DFT results

anatase-type TiO2–GeO2 superlattice with (100) stacking, 1/1 cation-plane stacking, zero stress, P21/m symmetry by r²SCAN+rVV10 (remark: not checked against measurements) => average bond length at the Ge sites 1.891 Å, minimum first-shell bond length R_min of Ge 1.871 Å, ECN of Ge 6, greatest distance of any Ge atom from its ideal site 0.07 Å, average bond length at the Ti sites 1.940 Å, minimum first-shell bond length R_min of Ti 1.914 Å